| compound | symmetry | method | mean atomic volume [Å³ per atom] |
|---|---|---|---|
| Rb4ClF3 | Pm-3m | PBE | 28.2 |
| TaWC | P3m1 | PET-OMAD-S (machine-learned potential) | 12.9 |